First-principles data

* monoclinic zirconia, Al–Ge complex (Al$_\text{Zr}$–Ge$_\text{Zr}$), charge 0, spin 1/2, about C1 symmetry, nucleus: O with 1 Al at 1.96 Å and 2 Zr at 2.02 to 2.04 Å, 2.5 Å from the atom with the most spin: PBEsol on HSE06 geometries (remark: a lower, rearranged state exists) isotropic ¹⁷O hyperfine coupling a -6.20 MHz, axial ¹⁷O hyperfine coupling b (A∥ = a + 2b) -11.1 MHz, quadrupole coupling eQVzz/h of ¹⁷O -0.71 MHz, net spin on the atom (in its Voronoi cell) 0.069 electrons
* monoclinic gallium oxide, Li atom occupying a Ga lattice site (Li$_\text{Ga}$), charge 0, spin 1, on the Ga site with 4 O at a mean 1.84 Å, about C1 symmetry, nucleus: O with 3 Ga at 1.85 to 2.00 Å, 4.93 Å from the atom with the most spin: HSE06 isotropic ¹⁷O hyperfine coupling a -15.3 MHz, axial ¹⁷O hyperfine coupling b (A∥ = a + 2b) -10.9 MHz, quadrupole coupling eQVzz/h of ¹⁷O 3.53 MHz, field-gradient asymmetry η 0.10, net spin on the atom (in its Voronoi cell) 0.123 electrons, net s spin on the atom (in its PAW sphere) 0.005 electrons